compound & symmetry & theory & remark & energy of mixing ΔE_mix (reference states: CuGaSe₂ and CuGaTe₂, both in space group I4̄2d) [meV atom⁻¹] \\
\hline
Cu₂Ga₂TeSe₃ & No. 5 & r²SCANh & doubtful: it includes the strain energy of another functional's geometry & 14.11 \\